First-principles data

[HSE06] Ca3TiV12O32 (C2/m): volume = 13.0 Å³ per atom
[r2SCAN] Ga2SiS (I-42d): electronic permittivity by r2SCAN = 10.20
[RPBE] InGeSb(01-12) (P-3m1) (remark: relaxed again to a volume 9% larger than its try's): adsorption energy of O by RPBE = 0.18 eV, adsorption energy of CO by RPBE = -0.04 eV, adsorption energy of O less that of CO by RPBE = 0.21 eV
[r2SCAN] PbIn2O5 (Cmcm): volume = 15.0 Å³ per atom
[vdW-DF-cx] BiGeTe3 (P-31m): energy of formation = -0.13 eV per atom
[HSE06] AgUF6 (P4_2/mcm): theoretical band gap = 3.78 eV
[r2SCAN] ScCu3(112) (I4/mmm): adsorption energy of F by r2SCAN = -2.085 eV
[r2SCAN, for its lowest face] Fe6BP (C2): surface energy = 1.67 J/m², work function = 4.24 eV
[r2SCAN, against HSE06's band edges] anti-Ruddlesden–Popper Ca4As2O (I4/mmm), Ge on As's site: defect's deepest level, from the nearer band edge = 0.78 eV, dopant acceptor level above the valence-band top = 0.78 eV
[r2SCAN] Tb2Pt6Ga (C2/m): density = 15.91 g/cm³, energy above competing phases = -13 meV/atom, states at Fermi level = 0.45 per eV per atom
[r2SCAN] TiW7 (Im-3m): volume = 15.8 Å³ per atom
[r2SCAN+U+rVV10] Zn2V4O9 (C2/c) (remark: the magnetic order is undecided): largest atomic moment = 1.47 μB, magnetisation = 0.00 T, lead of parallel spins over the best other order = -5 meV per magnetic atom
[PBEsol] ZrGeTe (P4/nmm): shear modulus = 64 GPa, Young's modulus = 159 GPa
[r2SCAN] Th2Al(110) (I4/mcm): surface energy = 1.35 J/m²
[r2SCAN] CrSi17N24 (Pm): shear modulus = 122 GPa, Young's modulus = 314 GPa
[r2SCAN+rVV10] K2ZrI6 (R-3): energy of formation = -1.36 eV per atom
[r2SCAN] Ca9Ge3O2 (P-3m1): net moment = 0.00 μB per atom
[r2SCAN] CsNa3Li12Si4O16 (I4/m): density = 2.88 g/cm³, energy above competing phases = -1 meV/atom, cohesive energy = 4.92 eV/atom
[r2SCAN+rVV10] wurtzite-stannite Ag2HgSnS4: density = 5.67 g/cm³, energy above competing phases = 17 meV/atom, cohesive energy = 3.15 eV/atom [experiment: Ag2HgSnS4 (orthorhombic): density 5.774 g/cm³ (calculated from lattice parameters, X-ray)]
[r2SCAN+rVV10] RbAsF6 (R-3): volume = 14.3 Å³ per atom
[r2SCAN, against HSE06's band edges] skutterudite CoAs3 (Im-3), interstitial Cu: defect's donor level, below the conduction-band bottom = 0.29 eV, defect's acceptor level, above the valence-band top = 0.32 eV, defect's deepest level, from the nearer band edge = 0.29 eV
[r2SCAN+rVV10] ReC4O4Cl (P2_1/c): theoretical band gap = 2.99 eV
[HSEsol] La2TaNb(PO4)4(SO4)2 (P1): net moment = 0.00 μB per atom
[BEEF-vdW, on RPBE's structures] ordered Hf0.25Zr0.75(20-21) (P6_3/mmc): adsorption energy of H by BEEF-vdW = -0.97 eV